Computed values

Formula, System, Functional, Remark, Result
Si–C bond scission in Si(OH)3–CH3 (low-k SiCOH cluster model) by HF together with H3O⁺ in water, "3 further explicit waters, etchant at 1 mol/L, its parts already together, associative path", DLPNO-CCSD(T)/CBS//B3LYP-D4 plus ωB97M-V/SMD solvation, this method missed its lab check; the change with temperature is unreliable, lg(k/s⁻¹) per bond from Eyring theory at 80 °C and c(preassociated etchant) = 1 mol/L -13.3
pristine NiSi(010) in the Pnma setting with b as the smallest lattice parameter, "surface Ni atom (bonded to 5 Si, and to Cr of the adsorbate; 0.1 Å above the adsorbate-free surface's top heavy atom) beside reacted Cr(CO)6 (split into C5CrO5 (on Ni and Si) and CO (on Ni)), coverage 0.89 per nm²", RPBE ΔSCF on r²SCAN+rVV10 geometries, "its lab check passed, but had no case like this; the thin slab distorts; the surface is metastable, as it has a lower form; other products may be lower", Ni 2p3/2 relative binding energy (substrate line set to zero) -0.73 eV
gas-phase dissociation MgH(iPr)⁺ → MgH⁺ + iPr, -, ωB97M-V//ωB97X-D3(BJ), not checked against measurements, ΔE_diss(0 K) 1.53 eV
[Ga(NO3)(OH)(H2O)4]⁺ dissolved in water, "octahedral, singlet, ligand bound by 1 O; ligand, in any protonation state: nitrate", ωB97M-V/SMD//B3LYP-D4 with no outer waters, -, Ga–O(ligand) WBI 0.39; WBI of the Ga–O(hydroxide) bond 0.68; min. Ga–O(aqua) Wiberg bond order (WBO) 0.35; largest Ga–water Wiberg bond order 0.37
gaseous Mn(CO)5⁻, "singlet, anion of: pentacarbonylmanganese", ωB97X-D3(BJ), -, zero-point vibrational energy (ZPVE) 1.163 eV
α-cristobalite SiO2(101) with 4.9 single silanols per nm², "etch step (*O)3Si(SH) + HCl(g) → (*O)2SiCl(SH) + *OH (HCl breaking the Si-O back bond), 1.63 nm² cell", r²SCAN+rVV10, charges from the smooth valence density, "total Bader charge of the gas-derived atoms at the transition state -0.05 e; summed Bader partial charge of the atoms supplied by the gas (after reaction, before product desorption) -0.06 e"
the Σ11 (441)/(-2-25)[1-10] asymmetric tilt grain boundary in CsCl-type RhAl, -, PBEsol + Landauer transport, the same calculation in r2SCAN missed its lab check on pure metals' clean boundaries, "ASR (area-specific resistance) 4.76 fΩ m²; average electron reflection coefficient, incident from the (441) grain 66.9 %; average electron reflection coefficient, incident from the (-2-25) grain 67.9 %; Landauer G/A 0.1417 ×10¹⁵ S/m²"
amorphous In-Zn oxide (In:Zn = 1:5), "Zn atom (bonded to 4 O at 1.92 to 2.01 Å), defect-free, quenched sample 2", r²SCAN, such values missed their lab check; a learned potential made the glass, ⁶⁷Zn quadrupole coupling C_Q (eQV_zz/h) -9.4 MHz; EFG asymmetry parameter η 0.46
"SiMe3Cl adsorbed on bare Si0.5Ge0.5(100), with buckled dimers (p(2×2))", "coverage 0.82 per nm², intact", r²SCAN+rVV10, "this method missed its lab check; one random arrangement of the alloy; at best metastable, as a reacted form is lower in r2SCAN+rVV10", "adsorption energy, defined as E(adsorbate/surface) − E(surface) − E(free adsorbate) -0.68 eV"
H_i point defect near the interface of a-HfO2 on a-Al2O3, "1.9 Å into the amorphous Al2O3 from interface 2, bonded to 1 O at charge +1, bonded to 2 Hf at charge -1", TASK, "one site in one model; the H stays a proton, with its electrons on the stack's own atoms; its depth differs with its charge; the same calculation in HSE06 missed its lab check", "Hubbard U of the defect level, U_eff, with q = 0 as the middle charge state -2.10 eV"
"near-interface dangling-bond defect on a Si atom bonded to two other Si atoms and one O, in Al-doped HfO2/SiO2 on (001) silicon", "0.5 Å into the Si from interface 1, the upper (001) face of Si against SiO2, total charge 0, reaction: Si• + H2 → Si-H + H", RPBE, one path at one site in one model; the same calculation in HSE06 missed its lab check, "E_IS relative to neutral DB + H2(g) 0.17 eV; TS energy referenced to the separated reactants, neutral dangling bond and gas-phase H2 1.22 eV; reaction energy ΔE_r with non-interacting reactants and non-interacting products 1.10 eV"
reaction [La(HO2)(H2O)7]²⁺ ⇌ [La(HO2)(OH)(H2O)6]⁺ + H⁺ in aqueous solution, "ligand, in any protonation state: peroxide", ωB97M-V/C-PCM//B3LYP-D4 with no outer waters and a literature proton hydration energy, the same calculation in ωB97M-V/SMD missed its lab check, "dissociation constant (pKa, 25 °C) 9.5"